Task: estimate the HSE result for CoAl4 (R-3m, no. 166).
Answer: net magnetic moment μ 0.3 Bohr magnetons per atom

Task: estimate the r²SCAN result for AgCuF6 (P312, no. 149) ([11-20]–[1-100] shear strain: +3.6%).
Answer: net magnetic moment μ 0.0 Bohr magnetons per atom

Task: estimate the r²SCAN+rVV10 result for Ba2MnZn2As2O2 (I4/mmm, no. 139).
Answer: net magnetic moment μ 0.5 Bohr magnetons per atom

Task: estimate the HSE12 result for CrCu2Pd (P4/mmm, no. 123).
Answer: net magnetic moment μ 1.2 Bohr magnetons per atom

Q: What does PBEsol+SOC give for MoVSe4 (P-6m2, no. 187)?
A: The net magnetic moment μ is 0.1 Bohr magnetons per atom.

Task: estimate the HISS result for MnCo4Ga3 (R-3m) (-2.4% biaxial strain in the (0001) plane).
Answer: net magnetic moment μ 1.4 Bohr magnetons per atom

Task: estimate the EV93 result for Ta2CrMn2Fe (C2/m, no. 12) (remark: doubtful).
Answer: net magnetic moment μ 0.7 Bohr magnetons per atom

Q: What does vdW-DF-cx give for karelianite (V2O3) (-1% (10-10) biaxial strain)?
A: The net magnetic moment μ is 0.4 Bohr magnetons per atom.

Q: What does GGA-PBEsol give for Hf3VN (Pm-3m) (on the lattice of Hf3TiN)?
A: The net magnetic moment μ is 0.0 Bohr magnetons per atom.

Task: estimate the HSE12 result for CaVO3 (R3c, no. 161) (cell parameters taken from CaNbO3).
Answer: net magnetic moment μ 0.2 Bohr magnetons per atom

Q: What does DFT-LDA give for V6ZnAu (Pm-3, no. 200)?
A: The net magnetic moment μ is 0.0 Bohr magnetons per atom.

Q: What does r²SCAN+rVV10 give for YCo2P2 (I4/mmm, no. 139)?
A: The net magnetic moment μ is 0.3 Bohr magnetons per atom.

Task: estimate the r²SCAN+SOC result for MnPd2Ga (Fm-3m).
Answer: net magnetic moment μ 1.1 Bohr magnetons per atom

Task: estimate the rVV10 result for MgVI4 (R-3m) (+3.6% uniaxial strain along [11-20], other dimensions held).
Answer: net magnetic moment μ 0.5 Bohr magnetons per atom

Q: What does r²SCAN+SOC give for FeIr2Mg3 (P4/mmm, no. 123) (remark: not the ground state)?
A: The net magnetic moment μ is 0.5 Bohr magnetons per atom.

Task: estimate the vdW-DF2 result for Mg4MnSe2Te3 (Imm2, no. 44) (cell parameters taken from Cd4MnSe2Te3).
Answer: net magnetic moment μ 0.5 Bohr magnetons per atom